Relaxed structures from a DFT study of the reaction B-O-H* + ZnEt2 → B-O-ZnEt* + C2H6 (next cycle's ligand exchange; following O-H* + BCl3 → O-BCl2* + HCl and then O-BCl2* + H2O → O-BCl(OH)* + HCl and then O-BCl(OH)* + H2O → O-B(OH)2* + HCl; the grafted B is bonded to one O of the surface) on α-cristobalite SiO2(101) with 4.9 single silanols per nm²

They can include metastable forms, forms that only their symmetry keeps from distorting, and reference structures, such as a clean host or a free molecule. Many lattices were held, and may come from another functional. Learned potentials proposed many of the starting structures, and made any amorphous part.

A slab (1 B, 2 C, 21 H, 66 O, 32 Si and 1 Zn atoms), relaxed in r2SCAN+rVV10 with the first 40 atoms held:
123
Lattice="12.8567 0 0 -2.0524 12.6918 0 0 0 27.5" pbc="T T F"
H 7.08 2.814 6
H 3.353 5.987 6
H -0.375 9.16 6
H 8.755 12.333 6
H 1.73 0.184 6.474
H 10.859 3.357 6.474
H 7.132 6.53 6.474
H 3.405 9.703 6.474
O 5.86 1.102 7.332
O 2.133 4.275 7.332
O 11.262 7.448 7.332
O 7.535 10.621 7.332
Si 6.589 2.542 7.355
Si 2.862 5.715 7.355
Si -0.866 8.888 7.355
Si 8.264 12.061 7.355
Si 2.254 0.294 7.843
O 9.266 0.518 7.774
Si 11.383 3.467 7.843
O 5.539 3.691 7.774
Si 7.656 6.64 7.843
O 1.812 6.864 7.774
Si 3.929 9.813 7.843
O 10.942 10.037 7.774
O 0 2.816 7.898
O 9.129 5.989 7.898
O 5.402 9.162 7.898
O 1.675 12.335 7.898
Si 5.232 0.017 8.345
O 2.383 1.84 8.29
Si 1.505 3.19 8.345
O 11.512 5.013 8.29
Si 10.634 6.363 8.345
O 7.785 8.186 8.29
Si 6.907 9.536 8.345
O 4.058 11.358 8.29
O 7.806 2.577 8.414
O 4.078 5.75 8.414
O 0.351 8.923 8.414
O 9.48 12.096 8.414
Si 9.111 1.722 8.847
Si 1.648 8.067 8.849
O 10.409 2.681 8.863
Si 5.378 4.892 8.857
O 6.68 5.848 8.866
O 2.955 9.016 8.87
Si 10.774 11.237 8.851
O -0.771 12.184 8.869
O 1.55 3.839 9.817
O 10.681 7.016 9.816
O 6.922 10.16 9.835
O 5.249 0.593 9.861
O 8.955 1.15 10.344
O 1.42 7.498 10.346
O 10.509 10.661 10.335
O 5.186 4.332 10.362
O 0.198 2.066 11.199
O 9.201 5.324 11.166
Si 10 6.73 11.243
Si 4.636 0.328 11.336
Si 0.91 3.519 11.257
O 5.486 8.5 11.274
Si 6.285 9.92 11.295
O 1.799 11.594 11.322
O -0.173 4.669 11.603
O 8.981 7.925 11.596
O 3.62 1.533 11.698
O 5.297 11.132 11.671
Si 9.462 1.383 11.865
Si 5.675 4.51 11.899
Si 1.896 7.623 11.881
O -0.346 10.132 11.941
Si 11.046 10.806 11.854
O 10.932 0.766 12.108
O 7.159 3.917 12.11
O 3.386 7.028 12.06
O 9.575 2.953 12.235
Si 8.705 4.306 12.333
O 5.769 6.078 12.312
O -1.64 12.352 12.283
Si 12.491 1.074 12.362
O 2.078 3.575 12.369
O 11.155 6.698 12.375
Si 4.913 7.441 12.354
O 2.001 9.161 12.387
O 7.451 9.892 12.413
Si 1.147 10.545 12.37
O 5.787 0.319 12.474
Si -0.406 5.802 12.735
O 8.403 0.638 12.81
Si 3.375 2.701 12.802
O 0.879 6.785 12.818
Si 8.765 9.023 12.769
O 10.037 10.021 12.843
Si 5.139 12.266 12.835
O 4.655 3.696 12.852
O -0.118 1.793 13.805
O 8.926 5.033 13.779
O 4.963 8.142 13.844
O 1.141 11.203 13.844
H 0.795 1.764 14.136
H 9.823 4.966 14.14
O 2.967 2.087 14.239
O -0.773 5.09 14.154
H 8.668 7.34 14.238
O 8.458 8.281 14.18
H 5.824 8.463 14.15
H -0.421 4.203 14.305
O 5.164 11.657 14.319
H 3.457 1.341 14.644
H 4.423 11.102 14.646
H 2.717 6.137 14.674
B 2.1 11.341 14.821
Zn 2.973 8.557 15.124
O 2.989 10.393 15.163
O 2.12 12.594 15.414
C 2.732 6.715 15.605
H 0.578 6.637 15.958
H 3.658 6.43 16.12
H 2.826 12.67 16.063
C 1.513 6.389 16.465
H 1.472 5.32 16.707
H 1.526 6.933 17.414

A slab (1 B, 2 C, 21 H, 66 O, 32 Si and 1 Zn atoms), relaxed in r2SCAN+rVV10 with the first 40 atoms held:
123
Lattice="12.8567 0 0 -2.0524 12.6918 0 0 0 27.5" pbc="T T F"
H 7.08 2.814 6
H 3.353 5.987 6
H -0.375 9.16 6
H 8.755 12.333 6
H 1.73 0.184 6.474
H 10.859 3.357 6.474
H 7.132 6.53 6.474
H 3.405 9.703 6.474
O 5.86 1.102 7.332
O 2.133 4.275 7.332
O 11.262 7.448 7.332
O 7.535 10.621 7.332
Si 6.589 2.542 7.355
Si 2.862 5.715 7.355
Si -0.866 8.888 7.355
Si 8.264 12.061 7.355
Si 2.254 0.294 7.843
O 9.266 0.518 7.774
Si 11.383 3.467 7.843
O 5.539 3.691 7.774
Si 7.656 6.64 7.843
O 1.812 6.864 7.774
Si 3.929 9.813 7.843
O 10.942 10.037 7.774
O 0 2.816 7.898
O 9.129 5.989 7.898
O 5.402 9.162 7.898
O 1.675 12.335 7.898
Si 5.232 0.017 8.345
O 2.383 1.84 8.29
Si 1.505 3.19 8.345
O 11.512 5.013 8.29
Si 10.634 6.363 8.345
O 7.785 8.186 8.29
Si 6.907 9.536 8.345
O 4.058 11.358 8.29
O 7.806 2.577 8.414
O 4.078 5.75 8.414
O 0.351 8.923 8.414
O 9.48 12.096 8.414
Si 9.112 1.722 8.848
Si 1.647 8.068 8.845
O 10.409 2.681 8.863
Si 5.378 4.893 8.858
O 6.68 5.849 8.866
O 2.958 9.014 8.872
Si 10.774 11.237 8.85
O -0.771 12.183 8.869
O 1.548 3.841 9.816
O 10.686 7.014 9.818
O 6.923 10.148 9.84
O 5.257 0.592 9.861
O 8.958 1.147 10.344
O 1.402 7.501 10.338
O 10.509 10.66 10.333
O 5.187 4.339 10.366
O 0.207 2.053 11.192
O 9.21 5.318 11.167
Si 10.011 6.722 11.247
Si 4.649 0.312 11.334
Si 0.917 3.507 11.258
O 5.513 8.487 11.311
Si 6.304 9.91 11.309
O 1.826 11.571 11.312
O -0.168 4.649 11.622
O 8.993 7.916 11.608
O 3.618 1.502 11.699
O 5.311 11.12 11.681
Si 11.058 10.8 11.848
Si 9.47 1.378 11.864
Si 5.676 4.498 11.905
Si 1.894 7.616 11.867
O -0.333 10.126 11.919
O 3.385 7.017 12.011
O 10.94 0.759 12.105
O 7.167 3.917 12.106
O 9.582 2.947 12.236
Si 8.712 4.3 12.332
O 5.753 6.06 12.348
O -1.629 12.345 12.281
Si 12.5 1.065 12.359
O 2.093 3.557 12.361
O 11.166 6.682 12.379
Si 4.9 7.425 12.363
O 2.005 9.147 12.394
O 7.476 9.893 12.42
Si 1.156 10.535 12.362
O 5.8 0.309 12.473
Si -0.394 5.79 12.746
O 8.414 0.633 12.811
Si 3.381 2.674 12.801
O 4.672 3.655 12.845
O 0.89 6.774 12.81
Si 8.786 9.018 12.779
O 10.061 10.012 12.846
Si 5.152 12.259 12.84
O -0.109 1.786 13.8
O 8.928 5.025 13.781
O 1.138 11.204 13.831
O 4.876 8.12 13.86
H 0.803 1.754 14.133
H 9.823 4.957 14.147
H 2.929 5.51 14.095
O 2.968 2.064 14.238
O -0.739 5.098 14.179
H 8.684 7.338 14.248
O 8.491 8.284 14.195
H 5.706 8.5 14.183
H -0.397 4.206 14.326
O 5.18 11.652 14.324
H 3.462 1.318 14.642
H 4.434 11.094 14.644
B 2.116 11.34 14.793
Zn 2.893 8.547 15.078
O 3.009 10.389 15.11
C 3.114 5.616 15.166
H 4.197 5.686 15.301
O 2.144 12.59 15.392
H 2.79 4.682 15.64
H 1.298 6.718 15.6
C 2.378 6.82 15.748
H 2.867 12.666 16.024
H 2.532 6.872 16.834

A slab (1 B, 2 C, 21 H, 66 O, 32 Si and 1 Zn atoms), relaxed in r2SCAN+rVV10 with the first 40 atoms held:
123
Lattice="12.8567 0 0 -2.0524 12.6918 0 0 0 27.5" pbc="T T F"
H 7.08 2.814 6
H 3.353 5.987 6
H -0.375 9.16 6
H 8.755 12.333 6
H 1.73 0.184 6.474
H 10.859 3.357 6.474
H 7.132 6.53 6.474
H 3.405 9.703 6.474
O 5.86 1.102 7.332
O 2.133 4.275 7.332
O 11.262 7.448 7.332
O 7.535 10.621 7.332
Si 6.589 2.542 7.355
Si 2.862 5.715 7.355
Si -0.866 8.888 7.355
Si 8.264 12.061 7.355
Si 2.254 0.294 7.843
O 9.266 0.518 7.774
Si 11.383 3.467 7.843
O 5.539 3.691 7.774
Si 7.656 6.64 7.843
O 1.812 6.864 7.774
Si 3.929 9.813 7.843
O 10.942 10.037 7.774
O 0 2.816 7.898
O 9.129 5.989 7.898
O 5.402 9.162 7.898
O 1.675 12.335 7.898
Si 5.232 0.017 8.345
O 2.383 1.84 8.29
Si 1.505 3.19 8.345
O 11.512 5.013 8.29
Si 10.634 6.363 8.345
O 7.785 8.186 8.29
Si 6.907 9.536 8.345
O 4.058 11.358 8.29
O 7.806 2.577 8.414
O 4.078 5.75 8.414
O 0.351 8.923 8.414
O 9.48 12.096 8.414
Si 9.112 1.724 8.844
Si 10.773 11.237 8.849
O 10.41 2.681 8.864
Si 5.377 4.891 8.86
O 6.68 5.848 8.865
Si 1.647 8.065 8.853
O 2.954 9.017 8.87
O -0.771 12.182 8.869
O 5.256 0.612 9.85
O 1.555 3.849 9.812
O 10.69 7.014 9.816
O 6.897 10.155 9.843
O 8.963 1.15 10.343
O 10.498 10.662 10.331
O 5.197 4.315 10.362
O 1.422 7.498 10.35
O 0.248 2.061 11.2
O 9.233 5.311 11.171
Si 4.655 0.337 11.322
Si 0.938 3.525 11.261
Si 10.028 6.72 11.251
O 5.544 8.456 11.316
Si 6.318 9.879 11.324
O 1.867 11.583 11.331
O -0.152 4.66 11.628
O 9.006 7.908 11.613
O 3.614 1.508 11.7
Si 9.513 1.379 11.849
Si 11.075 10.794 11.835
O 5.305 11.064 11.764
Si 5.7 4.474 11.898
Si 1.931 7.614 11.88
O -0.313 10.123 11.863
O 3.417 7.01 12.017
O 10.98 0.759 12.074
O 7.191 3.883 12.093
O 9.611 2.941 12.242
Si 8.73 4.291 12.332
O 5.79 6.03 12.329
Si 1.164 10.528 12.344
O -1.599 12.338 12.272
O 5.854 0.38 12.418
Si 12.538 1.062 12.354
O 2.118 3.59 12.359
O 11.19 6.696 12.375
Si 4.935 7.399 12.391
O 2.031 9.157 12.378
O 7.515 9.906 12.407
O 8.474 0.608 12.804
Si 3.384 2.682 12.805
Si -0.371 5.805 12.753
O 0.921 6.778 12.829
Si 8.811 9.017 12.78
O 10.096 10 12.846
Si 5.175 12.291 12.81
O 4.698 3.634 12.852
O -0.09 1.77 13.802
O 8.941 5.015 13.781
O 1.105 11.173 13.824
O 4.949 8.058 13.879
H 0.823 1.751 14.139
H 9.835 4.944 14.15
O 2.967 2.059 14.234
O -0.741 5.109 14.178
O 8.503 8.288 14.196
H -0.388 4.225 14.339
H 8.723 7.35 14.262
H 5.804 8.189 14.304
O 5.075 11.846 14.374
H 3.418 1.246 14.591
H 2.841 9.593 14.642
H 4.458 11.117 14.628
H 7.715 2.447 14.747
B 2.113 11.456 14.723
O 2.999 10.439 15.081
O 2.286 12.69 15.206
Zn 5.943 0.898 15.414
H 5.798 4.016 15.35
C 7.167 2.347 15.692
C 6.532 3.681 16.088
H 7.289 4.468 16.173
H 7.905 2.025 16.434
H 6.016 3.615 17.05
